1. Bi2AgTe4 [Pm]: r2SCAN+rVV10 cell volume per atom 31.7 Å³/atom
2. ZrBa3O5 [P4/mmm]: r2SCAN meta-GGA cell volume per atom 18.2 Å³/atom
3. IrTeF7 [Cmmm]: r2SCAN+rVV10 cell volume per atom 15.1 Å³/atom
4. CoV6P [Pm-3]: r2SCAN meta-GGA cell volume per atom 12.4 Å³/atom